Formula, Space group, System, Functional, Remark, Formation energy [eV/atom], measured
tetragonal Co1 Mo1 Ni1 W1, #129, "SL with (m, n) = (1, 1)", LDA, doubtful, 0.0, -
monoclinic Hf2 N2 Ti1 Zr1, #6, "SL with (m, n) = (1, 1)", r2SCAN+SOC, doubtful: it includes the strain energy of another functional's geometry, -1.3, -
trigonal As2 Cu3 Y1, #164, -, WC, doubtful: it includes the strain energy of another functional's geometry, -0.5, -
zeta-Fe2N-type W2C, -, -, PET-MAD-S 1.6 (machine-learned potential), -, 0.0, W2C (hexagonal): formation enthalpy -26.4 kJ/mol (298 K)